First-principles data

Q: What does DFT-PBEsol give for a neutral P vacancy defect (Vac_P) (site 4 of 4) in InAl2BP4 in Pm, monoclinic (32-atom simulation cell, with respect to the elemental phases)?
A: The formation energy is 1.81 eV.

Q: What does v2-sregTM give for an Y-for-Ti substitution (Y_Ti) in L10 TiAl (substituted fraction x = 1/16)?
A: The density of states within about 0.4 eV of the Fermi level is 0.879 states/eV per atom.

Q: What does DFT (r2SCAN) give for La4Pt3Zn in Pmm2, orthorhombic?
A: The lattice constant a is 4.013 Å, the lattice constant b is 4.595 Å and the lattice constant c is 11.22 Å.

Q: What does DFT (r2SCAN) give for MgLaSn in P4/nmm, tetragonal?
A: The formation energy is -0.67 eV/atom.

Q: What does DFT (r2SCAN) give for LaIrGa3(100) surface in I4mm, tetragonal (4.3 Å thin film) (remark: doubtful)?
A: The density of states within about 0.2 eV of the Fermi level is 0.842 states/eV per atom.

Task: estimate the r2SCAN+SOC result for Zn substituting for Al (site 7 of 7) in Ti5Al11 in P4mm (1 in 22).
Answer: substitution energy 0.41 eV

Task: estimate the DFT (r2SCAN) result for Mg2Pt9Ni in P4/mmm, tetragonal.
Answer: density of states within about 0.4 eV of the Fermi level 0.945 states/eV per atom

Task: estimate the DFT (r2SCAN) result for Sr2CdGe2OS6 in P-421m.
Answer: formation energy -1.44 eV/atom

Q: What does hybrid DFT (HSE06) give for La3NiSn(10-10) surface in P63/mmc, hexagonal (19.2 Å thin film)?
A: The work function is 2.97 eV.

Q: What does hybrid DFT (HSE06) give for I substituting for Cl in a sheet of TlOCl (1 in 8) (remark: doubtful)?
A: The electron affinity is 5.80 eV.

Q: What does PET-OMat-S (machine-learned potential) give for Sn4Ge4SeSTe6 in Pm, monoclinic?
A: The formation energy is -0.22 eV/atom.

Q: What does r2SCAN+SOC give for Cl substituting for Cu in CuBC4N4 in P-43m (1 in 4)?
A: The substitution energy is 3.34 eV.

Task: estimate the DFT (r2SCAN) result for BaRhTeO6(11-20) surface in P312, trigonal (5.2 Å thin film).
Answer: ionization potential 5.73 eV

Q: What does r2SCAN+rVV10 give for a neutral Sn vacancy defect (Vac_Sn) in HgSnSe in Cmme, orthorhombic (24 atoms per supercell)?
A: The density of states within about 0.4 eV of the Fermi level is 0.259 states/eV per atom.

Task: estimate the HISS result for Rb2LiCrI6(10-10) surface in P-3m1, trigonal (20.5 Å thin film).
Answer: largest spin moment on one atom 3.336 μB

Task: estimate the DFT (r2SCAN) result for a neutral Mg vacancy (next to 4 Mg and 12 Zn) in Mg3ScZn8 in P3m1 (36-atom cell, from the pure elements).
Answer: formation energy 1.15 eV